Computed values

| Compound | Space group | Functional | ΔEf [eV per atom] |
|---|---|---|---|
| Ag2CaS2 | #164 | PET-OMat-S (machine-learned potential) | -0.88 |
| AlAsGa2Te3 | #8 | PBEsol | -0.31 |